Q: What does HSE12s give for PtPd2 [P-3m1] (+3% biaxial strain in the (0001) plane, other dimensions held)?
A: The calculated band gap is 0.00 eV.

Q: What does HSEsol+SOC give for K$_2$Ba$_2$AsP [P-4m2, No. 115]?
A: The calculated band gap is 1.50 eV.